With r²SCAN+rVV10, we obtain for Lu(OH)2Cl (#62) (calculated at 300 K) a four phonon percent of heat carrying phonons scattering of 7 and a tunnelling percent of conductivity of 4.
With r2SCAN meta-GGA, we obtain for the 193Ir Mössbauer resonance in Ba6IrCu (#148) an isomer shift against Ir metal (Ir) of 3.16 mm/s, a quadrupole splitting (Ir) of -0.04 mm/s, a field gradient Vzz (Ir) of -0.29 ×10²¹ V/m² and a field gradient's asymmetry (Ir) of 0.00.
With r²SCAN+rVV10 shifted to the HSE06 gap, we obtain for Cs8Au3Br4 (C2/m) a birefringence at long wavelengths of 0.363 and an onset of direct absorption at 1 per μm of 0.53 eV.
Calculations on MgIr2Si2 (I4/mmm) with r2SCAN meta-GGA yield a field gradient Vzz (Ir) of -33.6 ×10²¹ V/m² and a field gradient's asymmetry (Ir) of 0.00.